Calculated properties

compound  symmetry  system  method  result
Sc5Te4  I4/m  neutral Te-on-Sc antisite (12-fold site), 27-atom cell  mBEEF  D(E) averaged from about 0.4 eV below to about 0.4 eV above EF 0.922 states/eV per atom
Cr₃WNb₄N₄  P4mm  neutral missing Cr atom (site 3 of 3), 48 atoms/cell  GGA-PBEsol  D(E) averaged from about 0.4 eV below to about 0.4 eV above EF 0.413 states/eV per atom
Ru₄Y₂BCP₂  C2/m  -  optPBE-vdW  D(E) averaged from about 0.4 eV below to about 0.4 eV above EF 0.466 states/eV per atom; ΔE_mix vs. Cmcm YRu₂CP and Cmcm YRu₂BP -1.287 meV/atom
SnYLa₂  P4/mmm  -  GGA-PBEsol  D(E) averaged from about 0.4 eV below to about 0.4 eV above EF 1.187 states/eV per atom
PtTi₃  Pm-3n  Mg at the Pt position, substituted fraction x = 1/8  GGA-PBEsol  D(E) averaged from about 0.4 eV below to about 0.4 eV above EF 1.221 states/eV per atom
Ir7Cu  Fm-3m  neutral Ir-on-Cu antisite, 32-atom cell  vdW-DF3-opt2  D(E) averaged from about 0.4 eV below to about 0.4 eV above EF 1.036 states/eV per atom
MoSn3S4Te4  Cm  -  GGA-PBEsol  D(E) averaged from about 0.4 eV below to about 0.4 eV above EF 0.493 states/eV per atom
6R-tantalum diselenide  R3m  -  HSE  D(E) averaged from about 0.4 eV below to about 0.4 eV above EF 0.454 states/eV per atom
Pd₄V₃  Cmmm  Pt at the Pd position (15-fold site), substituted fraction x = 1/16  r²SCAN  D(E) averaged from about 0.4 eV below to about 0.4 eV above EF 0.857 states/eV per atom
Al₇Co₂Mn₆Ge  P4mm  widely separated impurity pair  r²SCAN+rVV10  D(E) averaged from about 0.4 eV below to about 0.4 eV above EF 0.456 states/eV per atom; spin polarization P close to the Fermi level -21.37 %; total magnetization of the cell 31.7 μB; maximum atom-resolved spin moment 2.905 μB
Zn₃Rh₂Y  P6/mmm  Ru at the Rh position, substituted fraction x = 1/12  WC  D(E) averaged from about 0.4 eV below to about 0.4 eV above EF 0.674 states/eV per atom
VTi₂C₃  I4/mmm  N at the C position (next to 5 Ti and 1 V), 16.7% N doping  GGA-PBEsol  D(E) averaged from about 0.4 eV below to about 0.4 eV above EF 0.390 states/eV per atom
VMo₃S₇Te  Pm  Br at the S position (site 7 of 7), substituted fraction x = 1/14  HISS  D(E) averaged from about 0.4 eV below to about 0.4 eV above EF 0.160 states/eV per atom
Ni₈Ca  I4/mmm  neutral H at an interstitial site, 27 atoms/cell  GGA-PBEsol  D(E) averaged from about 0.4 eV below to about 0.4 eV above EF 1.501 states/eV per atom; spin polarization P close to the Fermi level -51.54 %; total magnetization of the cell 10.41 μB; maximum atom-resolved spin moment 0.541 μB
MgRhGa  P31m  -  GAM  D(E) averaged from about 0.4 eV below to about 0.4 eV above EF 0.408 states/eV per atom
Zr2Cu2GeSiSb2  P-4m2  neutral Cu-on-Zr antisite, 32-atom cell  HISS  D(E) averaged from about 0.4 eV below to about 0.4 eV above EF 0.242 states/eV per atom